First-principles data

crystal	space group	method	result
RhIrZnIn	F$\bar{4}$3m, cubic	r²SCAN	Fermi-level density of states g(E$_{F}$) in the presence of SOC 0.29 per eV per atom
LiPbCrO4	Imma	HSE06	calculated direct gap E$_{g}$^dir 2.37 eV; calculated band gap with SOC 2.34 eV
K$_{3}$Sn$_{5}$Cl$_{3}$F$_{10}$	Cmcm, orthorhombic	HSE06	calculated band gap 3.99 eV
BaNbF₆	C2/m, no. 12	r²SCAN	CBM effective mass 8.50 m_e